{"compound": "H-decorated O vacancy near the interface of amorphous ZrO2 on amorphous Al2O3", "system": "0.6 angstroms inside the ZrO2 (amorphous) from interface 1", "method": "HSE06", "remark": "one site in one model; shallow levels aren't counted; the passivant doesn't stay bonded at the defect; a nearby site is lower; a lower state of another sort isn't counted; includes a wider rearrangement of the stack; its depth differs with its charge", "stable charge with the Fermi level at the VBM of amorphous ZrO2 [e]": 3, "stable charge with the Fermi level at the CBM of amorphous ZrO2 [e]": -1}